PtMg2SrGe (space group I4mm, No. 107) by PBEsol -> bulk modulus B0 61 GPa